Computed values

compound  symmetry  case  method  remark  result
aqueous-phase [Zn(CH3O3S)(H2O)5]+  -  octahedral, singlet, ligand bound by 1 sulfuryl O; ligand, in any protonation state: methanesulfonate  B3LYP-D4/C-PCM with no outer waters  -  bond length from Zn to the ligand's sulfuryl O 2.120 Å; shortest bond distance between zinc and an aqua ligand 2.120 angstrom; greatest zinc–oxygen bond length to an aqua ligand 2.139 angstrom
dissociative electron attachment to gas-phase SnH(OH)2 yielding H⁻ and Sn(OH)2  -  -  r²SCAN-D4//ωB97X-D3(BJ)  not checked against measurements  minimum energy thermochemically required for the reaction at 0 K 0.34 eV
o-HfO2  Pca2_1  complex formed by interstitial hydrogen and substitutional silicon on the hafnium site, charge -1, C1 symmetry, local vibrational mode: the highest of 6, mainly a stretch of Si-H  HSE06 at r²SCAN's lattice  -  harmonic wavenumber ν̃ 2736 cm^-1
monoclinic ZrO2  -  interstitial carbon, charge +3, spin 1/2, about C1 symmetry, nucleus: O with 1 C at 1.39 Å and 3 Zr at 2.26 to 2.32 Å, 1.39 Å from the atom with the most spin  DFT-HSE06  this charge is never the stable one  site-projected net spin of p character (PAW sphere) 0.051 electrons